Computed values

Within r2SCAN meta-GGA, a (110)-oriented tetragonal LaYGa₂ surface (P4/mmm, tetragonal) (20.5 Å film) is found to have a density of states within about 0.2 eV of the Fermi level of 0.522 states/eV per atom.

Within SCAN, triclinic AlGa₄N₃As₂ (P1, triclinic) (remark: doubtful: it includes the strain energy of another functional's geometry) is found to have an energy of mixing from Ga5N3As2 and Al5N3As2 in the C2 structure of 8.094 meV/atom.